orthorhombic TaNb₂BiO₁₀ (Amm2), Sn_{Nb} center (site 1 of 2), 1 out of 4 / HSE06 hybrid DFT / computed gap between the highest occupied and lowest unoccupied levels: 0.632 eV / M_tot per cell: 1 μ_B / largest local magnetic moment (spin contribution): 0.230 μ_B
Ta₂O₅, thin (010)-oriented layer, ~13 Å thick / DFT-LDA / computed direct band gap: 1.956 eV